With PET-OMAD-S (machine-learned potential), we obtain for La₃SbAs₂ (space group No. 71) a min. optical phonon freq. at Γ (imag. as negative) of 27.06 cm-1. With optB88-vdW, we obtain for Ti2NbAl2 (space group Amm2) a near-Fermi-level density of states (DOS, window half-width ≈ 0.2 eV) of 0.882 states/eV per atom. Calculations on TiAu₄ (space group No. 87) with r2SCAN yield a near-Fermi-level density of states (DOS, window half-width ≈ 0.4 eV) of 0.712 states/eV per atom and a highest Γ-point phonon frequency of the simulation cell of 214.8 cm-1. Calculations on BaIrGa₂ (space group No. 166) with r2SCAN yield a phonon-limited basal-plane resistivity at 300 K of 26.35 μΩ cm, a phonon-limited resistivity along the c axis at 300 K of 184.4 μΩ cm, a λ_ep of 0.805 and an electron mean free path (EMFP) at 300 K of 3.613 nm. With HSE12, we obtain for NaAlS₂ (space group No. 164) a theoretical VBM–CBM gap of 4.0 eV. With DD-RSH-CAM, we obtain for InB₃N₄ (space group No. 8) a theoretical minimum vertical band gap of 2.120 eV. With r2SCAN, we obtain for PdNiGe (space group P4/nmm) a bulk resistivity at room temperature of 12 μΩ cm. Calculations on MoWS₂Se₂ (space group No. 8) with HSE06 (remark: doubtful: it includes the strain energy of another functional's geometry) yield a ΔE_f of -0.8 eV atom⁻¹.